DFT results

[r²SCAN+D3(BJ)] ZrGeSSe3 [P1, triclinic] (remark: doubtful: it includes the strain energy of another functional's geometry): formation energy referenced to the P-1 phases of Zr2SSe3 and Ge2SSe3 = 60.19 meV per atom
[DFT-LDA] ZrGe3S2Se6 [P1] (remark: doubtful: it includes the strain energy of another functional's geometry): formation energy referenced to the P-1 phases of Zr2SSe3 and Ge2SSe3 = 50.44 meV per atom